Calculations on ScMoO2 (space group C2/c) with r2SCAN+U yield a formation energy of -2.6 eV/atom.
With r2SCAN+rVV10, we obtain for kyawthuite (BiSbO4) (space group C2/c) a formation energy of -1.6 eV/atom.
Calculations on ScPt2Sn (space group Fm-3m) with DFT-r2SCAN yield a formation energy of -0.9 eV/atom.
With r2SCAN+U, we obtain for Cu2AlO4 (space group P2/m) a formation energy of -1.5 eV/atom.
With r2SCAN+U, we obtain for Cu3Co2AlO6 (space group P63/mcm) a formation energy of -1.5 eV/atom.
With r2SCAN+rVV10, we obtain for CsB3Se5 (space group P212121) a formation energy of -0.5 eV/atom.
Calculations on NOF3 (space group R3m) with HSE06+D3 yield a formation energy of -0.5 eV/atom.
Calculations on B7O6N3 (space group Cm) with r2SCAN+rVV10 yield a formation energy of -2.1 eV/atom.